Simulation summary

RbRuF<sub>6</sub>, (11-20) slab, ~8 Å thick, outermost F replaced by Cl
functional: PBEsol
electron affinity χ: 6.39 eV

Co4Al3Ge in Pmmm, neutral Ge-on-Al antisite (next to 6 Al and 8 Co), 32-atom cell
functional: r2SCAN
N(E) within ~0.4 eV of E<sub>F</sub>: 0.365 states/eV per atom
near-E<sub>F</sub> spin polarization: 41.72 %
net μ<sub>spin</sub> per cell: 8.311 Bohr magnetons
largest local spin magnetic moment μ<sub>spin</sub>: 0.669 Bohr magnetons